First-principles data

Crystal & System & Theory & Remark & Isotropic ¹⁷⁷Hf hyperfine coupling a [MHz] & Axial ¹⁷⁷Hf hyperfine coupling b (A∥ = a + 2b) [MHz] \\
\hline
monoclinic HfO2 & complex of fluorine incorporated on the oxygen sublattice and yttrium incorporated on the hafnium sublattice, charge -1, spin 1/2, on the O site with 3 Hf at a mean 2.08 Å, about C1 symmetry, nucleus: Hf with 7 O at 2.04 to 2.26 Å, 5.65 Å from the atom with the most spin & DD-PBE0 on HSE06 geometries & hardly checked against measurements for such a metal; the orbital term is left out, and may be large; the isotropic part lacks core polarization & 18.1 & -0.45 \\